DFT results

According to r²SCAN+rVV10, an isolated H2O molecule on unsupported graphene with a V_6 pore (one hexagon removed) lined by 6 O atoms in place of C (at the physisorption minimum) has a maximal single-atom displacement in the host sheet of 0.02 Å and a total spin magnetic moment of 0.00 μB.